## CsCl-type RhIn, cadmium-on-rhodium substitution (CdRh), 1/16 substitution
r2SCAN results
density of states within about 0.4 eV of the Fermi level: 0.505 states/eV per atom

## Hf2NbVN4 in Cm, no. 8, neutral nitrogen monovacancy (v_N) (next to 4 Hf, 1 Nb and 1 V), simulation box of 32 atoms
PBEsol results
density of states within about 0.4 eV of the Fermi level: 0.347 states/eV per atom

## Zr3Pt2PdZn3 in P31m, no. 157
PBEsol results
density of states within about 0.4 eV of the Fermi level: 0.615 states/eV per atom

## Ca5MgGa2 in Fmmm, no. 69, neutral gallium-on-calcium antisite defect (GaCa) (14-fold site), simulation box of 32 atoms
PBEsol results
density of states within about 0.4 eV of the Fermi level: 0.821 states/eV per atom

## La2AsSe in Pmmn, no. 59
HSE06 results
density of states within about 0.4 eV of the Fermi level: 0.299 states/eV per atom

## Au7Sb3 in P-1, neutral Au-on-Sb antisite (10-fold site), 30-atom cell
rev-vdW-DF2 results
density of states within about 0.4 eV of the Fermi level: 0.384 states/eV per atom

## NbPd14Ag in P4/mmm, no. 123, neutral palladium monovacancy (VPd) (site 3 of 5), simulation box of 32 atoms
HSE06 results
density of states within about 0.4 eV of the Fermi level: 0.716 states/eV per atom

## ZrFeCoGa in F-43m, no. 216, neutral cobalt-on-zirconium antisite defect (CoZr), simulation box of 32 atoms
PBEsol results
density of states within about 0.4 eV of the Fermi level: 0.733 states/eV per atom
spin polarisation near the Fermi level: -4.21 %
net spin moment of the cell: 3.142 μB
largest spin moment on one atom: 1.523 μB